Calculated properties

| compound | system | theory | remark | result |
|---|---|---|---|---|
| amorphous In-Ga-Zn-O (In:Ga:Zn = 2:2:1) | O atom (bonded to 3 In and 1 Ga; 3.06 Å from the defect) at interstitial H (charge -1; as a hydroxyl; nearest metals Zn at 2.4 Å, In at 2.7 Å, In at 2.8 Å, Ga at 2.9 Å and In at 3.1 Å) | DFT (r2SCAN) | such values missed their lab check; a learned potential made the glass; metals trap two of the electrons, and in HSE06 such forms are almost never as stable as charge +1 | ¹⁷O quadrupolar coupling constant C_Q -3.17 MHz; quadrupolar asymmetry 0.63 |
| reduced-density amorphous InGaZnO4 (ρ = 4.75 g cm⁻³) | O atom (bonded to 3 Ga; 2.81 Å from the defect) at an O vacancy (charge 0; the missing O was bonded to 1 Ga and 2 Zn; nearest metals Ga at 1.5 Å, Zn at 1.7 Å, Zn at 2.8 Å, In at 3.1 Å and Ga at 3.6 Å) | LAK on r2SCAN geometries | such values missed their lab check; a learned potential made the glass | ¹⁷O quadrupolar coupling constant C_Q 5.06 MHz |
| In2O3 (amorphous) | O atom (bonded to 3 In; 3.28 Å from the defect) at an O vacancy (charge +2; the missing O was bonded to 4 In; nearest metals In at 2.2 Å, In at 2.3 Å, In at 2.3 Å, In at 2.7 Å and In at 3.6 Å) | DFT (r2SCAN) | such values missed their lab check; a learned potential made the glass; includes a lasting rearrangement of the glass | ¹⁷O quadrupolar coupling constant C_Q 4.98 MHz; quadrupolar asymmetry 0.66 |
| amorphous In-Ga-Zn-O (In:Ga:Zn = 4:1:1) | O atom (bonded to 3 In and 1 Zn at 2.14 to 2.19 Å) (the higher in coupling of 2 such), pristine structure from quench run 2 | DFT (r2SCAN) | such values missed their lab check; a learned potential made the glass | ¹⁷O quadrupolar coupling constant C_Q 3.34 MHz; quadrupolar asymmetry 0.33 |
| Ga2O3 (amorphous) | O atom (bonded to 3 Ga; 2.73 Å from the defect) at an O vacancy holding one H (charge +1; as H on metal; the missing O was bonded to 3 Ga; nearest metals Ga at 1.7 Å, Ga at 1.9 Å, Ga at 2.5 Å, Ga at 3.1 Å and Ga at 3.5 Å) | HSE06 on r2SCAN geometries | such values missed their lab check; a learned potential made the glass | ¹⁷O quadrupolar coupling constant C_Q 6.34 MHz |
| amorphous In-Ga-Zn-O (In:Ga:Zn = 1:3:6) | O atom (bonded to 4 Zn; 2.98 Å from the defect) at an O vacancy holding one H (charge +1; as H on metal; the missing O was bonded to 1 In, 2 Ga and 1 Zn; nearest metals Ga at 1.8 Å, Zn at 1.9 Å, In at 2.6 Å, Ga at 2.9 Å and Ga at 3.3 Å) | HSE06 on r2SCAN geometries | such values missed their lab check; a learned potential made the glass; includes a lasting rearrangement of the glass | ¹⁷O quadrupolar coupling constant C_Q 1.60 MHz |
| amorphous Ga-Zn oxide (Ga:Zn = 2:1) | O atom (bonded to 2 Ga and 1 Zn; 2.98 Å from the defect) at an O vacancy (charge 0; the missing O was bonded to 3 Ga; nearest metals Ga at 1.4 Å, Ga at 1.6 Å, Ga at 2.3 Å, Ga at 3.4 Å and Zn at 3.4 Å) | LAK on r2SCAN geometries | such values missed their lab check; a learned potential made the glass | ¹⁷O quadrupolar coupling constant C_Q 5.51 MHz |
| amorphous In-Zn-O with In:Zn = 2:1 | O atom (bonded to 1 In and 3 Zn; 2.95 Å from the defect) at an O vacancy (charge 0; the missing O was bonded to 2 In and 2 Zn; nearest metals In at 1.7 Å, Zn at 2.2 Å, In at 2.4 Å, Zn at 2.6 Å and Zn at 3.3 Å) | HSE06 on r2SCAN geometries | such values missed their lab check; a learned potential made the glass; the sign means little, as η is near 1 | ¹⁷O quadrupolar coupling constant C_Q -0.99 MHz |
| amorphous In-Ga-Zn oxide (In:Ga:Zn = 2:1:1) | O atom (bonded to 2 In and 2 Ga; 2.69 Å from the defect) at an O vacancy holding two H (charge 0; as two H on metals; the missing O was bonded to 2 Ga and 1 Zn; nearest metals Ga at 1.9 Å, Zn at 1.9 Å, Ga at 2.2 Å, Ga at 2.8 Å and In at 3.6 Å) | HSE06 on r2SCAN geometries | such values missed their lab check; a learned potential made the glass; includes a lasting rearrangement of the glass; the sign means little, as η is near 1 | ¹⁷O quadrupolar coupling constant C_Q -1.47 MHz |
| amorphous In-Ga-Zn-O (In:Ga:Zn = 1:1:2) | O atom (bonded to 2 In, 1 Ga and 1 Zn; 3.94 Å from the defect) at an O vacancy holding one H (charge +1; as H on metal; the missing O was bonded to 1 In, 1 Ga and 2 Zn; nearest metals Zn at 1.9 Å, Zn at 1.9 Å, In at 2.3 Å, Ga at 2.9 Å and Ga at 3.6 Å) | LAK on r2SCAN geometries | such values missed their lab check; a learned potential made the glass | ¹⁷O quadrupolar coupling constant C_Q -2.37 MHz |
| amorphous In-Ga-Zn-O (In:Ga:Zn = 1:1:4) | O atom (of a hydroxyl; neighbours Zn at 2.01 Å (which has 4 O), In at 2.19 Å (6 O), Zn at 2.28 Å (5 O); H at 0.974 Å; 0.97 Å from the defect) at an O vacancy holding two H (charge +2; as one H on metal and a hydroxyl; the missing O was bonded to 2 Ga and 1 Zn; nearest metals Ga at 1.8 Å, Zn at 1.9 Å, Ga at 2.0 Å, Ga at 3.2 Å and Ga at 3.4 Å) | HSE06 on r2SCAN geometries | such values missed their lab check; a learned potential made the glass | ¹⁷O quadrupolar coupling constant C_Q -5.74 MHz; quadrupolar asymmetry 0.75 |
| amorphous In-Ga-Zn-O (In:Ga:Zn = 1:2:1) | O atom (bonded to 1 In, 1 Ga and 1 Zn; to 2 In, 1 Ga and 1 Zn without the defect; 3.72 Å from the defect) at an O vacancy holding one H (charge +1; as H on metal; the missing O was bonded to 1 In and 2 Ga; nearest metals Ga at 1.9 Å, In at 2.0 Å, Ga at 2.9 Å, In at 3.1 Å and Zn at 3.3 Å) | LAK on r2SCAN geometries | such values missed their lab check; a learned potential made the glass; includes a lasting rearrangement of the glass; the sign means little, as η is near 1 | ¹⁷O quadrupolar coupling constant C_Q -2.47 MHz |
| amorphous In-Zn-O with In:Zn = 1:1 | O atom (bonded to 2 In and 1 Zn; 3.60 Å from the defect) at an O vacancy (charge 0; the missing O was bonded to 3 In; nearest metals In at 1.8 Å, In at 1.9 Å, In at 2.7 Å, Zn at 3.0 Å and Zn at 3.3 Å) | DFT (r2SCAN) | such values missed their lab check; a learned potential made the glass | ¹⁷O quadrupolar coupling constant C_Q 4.40 MHz; quadrupolar asymmetry 0.56 |
| amorphous In-Ga-Zn-O (In:Ga:Zn = 1:3:2) | O atom (bonded to 2 In and 2 Zn; 3.28 Å from the defect) at interstitial H (charge +1; as a hydroxyl; nearest metals Zn at 2.4 Å, Zn at 2.5 Å, In at 2.6 Å, Zn at 2.7 Å and Zn at 3.0 Å) | HSE06 on r2SCAN geometries | such values missed their lab check; a learned potential made the glass | ¹⁷O quadrupolar coupling constant C_Q 3.20 MHz |
| amorphous In-Ga-Zn oxide (In:Ga:Zn = 1:4:1) | O atom (bonded to 1 In and 2 Ga at 1.86 to 2.09 Å), defect-free, quenched sample 2 | DFT (r2SCAN) | such values missed their lab check; a learned potential made the glass | ¹⁷O quadrupolar coupling constant C_Q 5.12 MHz; quadrupolar asymmetry 0.37 |
| amorphous In-Ga-Zn-O (In:Ga:Zn = 10:1:1) | O atom (bonded to 2 In and 1 Ga; 2.96 Å from the defect) at an O vacancy holding one H (charge -1; as H on metal; the missing O was bonded to 2 In and 1 Ga; nearest metals Ga at 2.0 Å, In at 2.7 Å, In at 3.0 Å, In at 3.1 Å and In at 3.4 Å) | LAK on r2SCAN geometries | such values missed their lab check; a learned potential made the glass; it may ionize in a larger cell; metals trap two of the electrons, and in HSE06 such forms are almost never as stable as charge +1; includes a lasting rearrangement of the glass | ¹⁷O quadrupolar coupling constant C_Q 4.61 MHz |
| amorphous In-Ga-O with In:Ga = 1:2 | O atom (bonded to 2 In and 2 Ga; 2.99 Å from the defect) at interstitial H (charge -1; as a hydroxyl; nearest metals In at 2.6 Å, In at 2.7 Å, Ga at 2.9 Å, Ga at 3.0 Å and Ga at 3.2 Å) | DFT (r2SCAN) | such values missed their lab check; a learned potential made the glass; metals trap two of the electrons, and in HSE06 such forms are almost never as stable as charge +1; includes a lasting rearrangement of the glass | ¹⁷O quadrupolar coupling constant C_Q -1.08 MHz; quadrupolar asymmetry 0.81 |
| amorphous In-Ga-O with In:Ga = 1:5 | O atom (bonded to 3 Ga at 1.84 to 1.98 Å) (the 2nd highest in coupling of 4 such), pristine structure from quench run 1 | LAK on r2SCAN geometries | such values missed their lab check; a learned potential made the glass | ¹⁷O quadrupolar coupling constant C_Q 5.80 MHz |
| amorphous Ga-Zn-O with Ga:Zn = 1:5 | O atom (neighbours Ga at 1.88 Å (which has 4 O), Zn at 1.96 Å (4 O), Zn at 2.09 Å (4 O), Zn at 2.18 Å (4 O); 2.66 Å from the defect) at an O vacancy (charge +2; the missing O was bonded to 1 Ga and 2 Zn; nearest metals Zn at 2.3 Å, Zn at 2.6 Å, Zn at 2.7 Å, Zn at 2.7 Å and Ga at 3.1 Å) | HSE06 on r2SCAN geometries | such values missed their lab check; a learned potential made the glass; includes a lasting rearrangement of the glass | ¹⁷O quadrupolar coupling constant C_Q 3.88 MHz; quadrupolar asymmetry 0.21 |
| amorphous In-Zn-O with In:Zn = 1:5 | O atom (bonded to 4 Zn; 3.48 Å from the defect) at an O vacancy holding one H (charge +1; as H on metal; the missing O was bonded to 4 Zn; nearest metals Zn at 1.9 Å, Zn at 2.0 Å, Zn at 2.0 Å, Zn at 2.8 Å and Zn at 3.1 Å) | HSE06 on r2SCAN geometries | such values missed their lab check; a learned potential made the glass | ¹⁷O quadrupolar coupling constant C_Q 1.37 MHz |
| amorphous In-Ga-O with In:Ga = 1:1 | O atom (bonded to 1 In and 2 Ga; 3.80 Å from the defect) at interstitial H (charge -1; as H on metal; nearest metals Ga at 1.6 Å, Ga at 2.5 Å, Ga at 2.5 Å, In at 2.9 Å and Ga at 3.2 Å) | LAK on r2SCAN geometries | such values missed their lab check; a learned potential made the glass; usually not the lowest form at this charge | ¹⁷O quadrupolar coupling constant C_Q 4.90 MHz |
| amorphous In-Ga-Zn-O (In:Ga:Zn = 2:1:3) | O atom (bonded to 1 In, 1 Ga and 1 Zn; 3.91 Å from the defect) at interstitial H (charge -1; as a hydroxyl; nearest metals Zn at 2.5 Å, Zn at 2.5 Å, Zn at 2.6 Å, In at 2.7 Å and In at 2.7 Å) | HSE06 on r2SCAN geometries | such values missed their lab check; a learned potential made the glass; metals trap two of the electrons, and in HSE06 such forms are almost never as stable as charge +1; includes a lasting rearrangement of the glass | ¹⁷O quadrupolar coupling constant C_Q 5.12 MHz |